Simulation summary

According to r²SCAN, a (001) slab of Hf2Ta3 (about 9 Å thick ({433} on the underlying cubic axes), with Ti for the outermost Hf) has a density of states within about 0.2 eV of the Fermi level of 1.192 states/eV per atom.

At the r2SCAN+rVV10 level, HfN4Ti2Zr(110) (P4mm, #99) (6.6 Å film) shows a density of states within about 0.2 eV of the Fermi level of 0.349 states/eV per atom.

At the DFT-LDA level, rock-salt indium monoarsenide(110) (Fm-3m, #225) (8.0 Å film) shows a density of states within about 0.2 eV of the Fermi level of 0.432 states/eV per atom.

According to r²SCAN, Bi4MgRh2 (R-3m, #166) has a density of states within about 0.2 eV of the Fermi level of 0.460 states/eV per atom.